Computed values

substitutional fluorine impurity (F_O) in an amorphous oxide of In and Zn in the atomic ratio 1:2 / DD-PBE0 (remark: a learned potential made the glass; not checked against measurements; some of the neutral vacancies are shallow in r2SCAN, and may ionise in a larger cell) / standard deviation over sites of the Fermi level, counted upwards from the conduction band minimum, at which the ion takes two electrons and parts into a neutral O vacancy and a distant ion (charge +1): 0.24 eV
substitutional chlorine impurity (Cl_O) in amorphous In-Ga-Zn-O of composition In:Ga:Zn = 10:1:1 / r2SCAN (remark: a learned potential made the glass; not checked against measurements; the sites that gave a value needn't be typical; some of the neutral vacancies are shallow in r2SCAN, and may ionise in a larger cell) / standard deviation over sites of the Fermi level, counted upwards from the conduction band minimum, at which the ion takes two electrons and parts into a neutral O vacancy and a distant ion (charge +1): 0.60 eV
substitutional chlorine impurity (Cl_O) in amorphous In-Ga-Zn-O of composition In:Ga:Zn = 2:3:1 / DD-PBE0 (remark: a learned potential made the glass; not checked against measurements; the sites that gave a value needn't be typical) / standard deviation over sites of the Fermi level, counted upwards from the conduction band minimum, at which the ion takes two electrons and parts into a neutral O vacancy and a distant ion (charge +1): 0.44 eV
substitutional fluorine impurity (F_O) in amorphous In-Ga-Zn-O of composition In:Ga:Zn = 2:1:2 / r2SCAN (remark: a learned potential made the glass; not checked against measurements; some of the neutral vacancies are shallow in r2SCAN, and may ionise in a larger cell) / standard deviation over sites of the Fermi level, counted upwards from the conduction band minimum, at which the ion takes two electrons and parts into a neutral O vacancy and a distant ion (charge +1): 0.19 eV
substitutional chlorine impurity (Cl_O) in amorphous In-Ga-Zn-O of composition In:Ga:Zn = 1:3:6 / HISS (remark: a learned potential made the glass; not checked against measurements; some of the neutral vacancies are shallow in r2SCAN, and may ionise in a larger cell) / standard deviation over sites of the Fermi level, counted upwards from the conduction band minimum, at which the ion takes two electrons and parts into a neutral O vacancy and a distant ion (charge +1): 0.44 eV